Computed values

| crystal | symmetry | method | energy per atom referenced to the R3c structure [meV atom⁻¹] |
|---|---|---|---|
| lithium tantalate | Pnma, orthorhombic | MACE-MPA-0+D3(BJ) (machine-learned potential) | 108.1 |